Calculated properties

a-InGaZnO4 (cooling rate 3 K/ps), Zn atom (bonded to 4 O; 3.92 Å from the defect) at an O vacancy (charge 0; the missing O was bonded to 1 In, 1 Ga and 2 Zn; nearest metals Ga at 1.7 Å, Zn at 1.7 Å, In at 2.6 Å, Zn at 2.8 Å and Ga at 3.7 Å) | DFT (r2SCAN) (remark: such values missed their lab check; a learned potential made the glass) | quadrupole coupling C_Q of ⁶⁷Zn: 22.7 MHz | field-gradient asymmetry η: 0.59
a-InGaZnO (In:Ga:Zn = 1:3:2), Zn atom (bonded to 4 O; 2.45 Å from the defect) at interstitial H (charge +1; as a hydroxyl; nearest metals Zn at 2.4 Å, Zn at 2.5 Å, In at 2.6 Å, Ga at 2.6 Å and In at 2.7 Å) | HSE06 on r2SCAN geometries (remark: such values missed their lab check; a learned potential made the glass) | quadrupole coupling C_Q of ⁶⁷Zn: 28.7 MHz
a-InGaZnO (In:Ga:Zn = 2:1:1), Zn atom (bonded to 4 O at 1.94 to 2.02 Å), undefected host, quenched structure no. 6 | HSE06 on r2SCAN geometries (remark: such values missed their lab check; a learned potential made the glass) | quadrupole coupling C_Q of ⁶⁷Zn: -16.1 MHz
amorphous In-Ga-Zn oxide (In:Ga:Zn = 1:1:4), Zn atom (bonded to 4 O at 1.90 to 2.09 Å), defect-free, quenched sample 1 | HSE06 on r2SCAN geometries (remark: such values missed their lab check; a learned potential made the glass; the sign means little, as η is near 1) | quadrupole coupling C_Q of ⁶⁷Zn: -22.9 MHz
amorphous In-Ga-Zn oxide (In:Ga:Zn = 2:2:1), Zn atom (bonded to 4 O at 1.92 to 1.98 Å), defect-free, quenched sample 1 | LAK on r2SCAN geometries (remark: such values missed their lab check; a learned potential made the glass) | quadrupole coupling C_Q of ⁶⁷Zn: 13.7 MHz
a-InGaZnO (In:Ga:Zn = 1:3:6), Zn atom (bonded to 5 O; 2.75 Å from the defect) at interstitial H (charge -1; as a hydroxyl; nearest metals Ga at 2.4 Å, Zn at 2.5 Å, Zn at 2.6 Å, Zn at 2.7 Å and Ga at 2.9 Å) | DFT (r2SCAN) (remark: such values missed their lab check; a learned potential made the glass; metals trap two of the electrons, and in HSE06 such forms are almost never as stable as charge +1; includes a lasting rearrangement of the glass) | quadrupole coupling C_Q of ⁶⁷Zn: 10.1 MHz | field-gradient asymmetry η: 0.63
gallium zinc oxide (amorphous, 1 Ga per 2 Zn), Zn atom (bonded to 3 O; to 4 O without the defect; 2.36 Å from the defect) at an O vacancy (charge +2; the missing O was bonded to 1 Ga and 3 Zn; nearest metals Ga at 2.1 Å, Zn at 2.2 Å, Zn at 2.4 Å, Zn at 3.1 Å and Zn at 3.1 Å) | LAK on r2SCAN geometries (remark: such values missed their lab check; a learned potential made the glass) | quadrupole coupling C_Q of ⁶⁷Zn: 53.2 MHz
indium zinc oxide (amorphous, 1 In per 3 Zn), Zn atom (bonded to 4 O at 1.89 to 2.07 Å), undefected host, quenched structure no. 2 | DFT (r2SCAN) (remark: such values missed their lab check; a learned potential made the glass) | quadrupole coupling C_Q of ⁶⁷Zn: -18.3 MHz | field-gradient asymmetry η: 0.74
a-InGaZnO (In:Ga:Zn = 3:1:1), Zn atom (bonded to 4 O at 1.93 to 2.06 Å), undefected host, quenched structure no. 2 | DFT (r2SCAN) (remark: such values missed their lab check; a learned potential made the glass) | quadrupole coupling C_Q of ⁶⁷Zn: 21.9 MHz | field-gradient asymmetry η: 0.14
amorphous In-Ga-Zn oxide (In:Ga:Zn = 5:1:6), Zn atom (bonded to 5 O; 3.90 Å from the defect) at an O vacancy holding one H (charge -1; as H on metal; the missing O was bonded to 1 In, 1 Ga and 1 Zn; nearest metals Ga at 1.6 Å, In at 2.2 Å, Zn at 2.9 Å, In at 3.3 Å and In at 3.5 Å) | HSE06 on r2SCAN geometries (remark: such values missed their lab check; a learned potential made the glass; it may ionize in a larger cell; metals trap two of the electrons, and in HSE06 such forms are almost never as stable as charge +1) | quadrupole coupling C_Q of ⁶⁷Zn: -13.2 MHz
amorphous In-Zn oxide (In:Zn = 1:2), Zn atom (bonded to 4 O; 3.78 Å from the defect) at an O vacancy (charge 0; the missing O was bonded to 2 In and 2 Zn; nearest metals Zn at 1.7 Å, In at 1.8 Å, In at 2.1 Å, Zn at 2.9 Å and Zn at 3.5 Å) | LAK on r2SCAN geometries (remark: such values missed their lab check; a learned potential made the glass; it may ionize in a larger cell) | quadrupole coupling C_Q of ⁶⁷Zn: 19.5 MHz
a-InGaZnO (In:Ga:Zn = 1:1:2), Zn atom (bonded to 3 O; to 4 O without the defect; 3.78 Å from the defect) at interstitial H (charge -1; as a hydroxyl; nearest metals Ga at 2.3 Å, Zn at 2.4 Å, Zn at 2.5 Å, Ga at 2.6 Å and In at 2.8 Å) | LAK on r2SCAN geometries (remark: such values missed their lab check; a learned potential made the glass; metals trap two of the electrons, and in HSE06 such forms are almost never as stable as charge +1; includes a lasting rearrangement of the glass; the sign means little, as η is near 1) | quadrupole coupling C_Q of ⁶⁷Zn: 11.9 MHz